Compound & Space group & Method & Result \\
\hline
PaS₆Sr₂Tl₃ & C2/m & r2SCAN+rVV10 shifted to the HSE06 gap & calculated E_onset − Eg 0.54 eV; photon energy at which the direct absorption coefficient reaches 10 μm⁻¹ 3.58 eV; absorption coefficient at 589 nm from direct transitions 0.00 per μm; photovoltaic efficiency limit of a 0.5 μm film from direct optical transitions 3.0 % \\
CaGeNNi₂ & Cmcm & r2SCAN meta-GGA & N(EF) 0.47 per eV per atom \\
Ge₆InTe₈ & R-3 & r2SCAN+rVV10 & calculated energy gap including spin-orbit interaction 0.00 eV \\
Fe5Co3 & P4/mmm & r2SCAN meta-GGA & unscreened Drude plasma frequency ħω_p 6.70 eV; smallest principal Drude plasma energy ħω_p 6.53 eV; energy of the lowest-lying plasmon 6.91 eV; plasmonic quality factor −ε1/ε2 at 633 nm 0.10; solar absorptance αs (opaque) 38 %; VLT (10 nm film) 26 % \\
Na2Mg3Cl8 & R-3m & r2SCAN meta-GGA & zz component of the Na electric-field-gradient tensor in its principal axis system -0.54 ×10²¹ V/m²; η of the EFG at Na 0.00; absolute value of eQV_zz/h at the sodium nucleus 1.36 MHz; highest pure quadrupole resonance frequency of sodium 0.682 MHz; zz component of the Mg electric-field-gradient tensor in its principal axis system 0.34 ×10²¹ V/m²; η of the EFG at Mg 0.55 \\
H₂INa & Pmmn & HSE06 hybrid DFT & calculated band gap 5.09 eV \\
312 MAX phase C₂SnZr₃ & - & r2SCAN meta-GGA & NN Zr–C separation 2.27 angstrom; NN Zr–Sn separation 3.12 angstrom \\
Fe4Pd4Pt & I4/mmm & r2SCAN meta-GGA & Fe 3d partial density of states at the Fermi level per eV per Fe atom 1.07; Pd 4d partial density of states at the Fermi level per eV per Pd atom 0.29; Pt 5d partial density of states at the Fermi level per eV per Pt atom 0.38 \\
K2AgVCl6 & C2/m & r2SCAN+U+rVV10 & average electron effective mass 7.90 m_e \\
CaLa₇Mn₈O₂₄ & Pm & HSE06 hybrid DFT & calculated bandgap Eg for a single spin orientation 5.01 eV \\
Sn2VBr6 & P21/c & r2SCAN+U+rVV10 & NN V–Br separation 2.63 angstrom; NN Sn–Br separation 2.76 angstrom \\
Tl2U2ZrSe6 & C2/m & r2SCAN+rVV10 & Bader partial charge averaged over Tl sites 0.59 e; Bader partial charge averaged over U sites 1.83 e; Bader partial charge averaged over Zr sites 1.96 e; Bader partial charge averaged over Se sites -1.13 e \\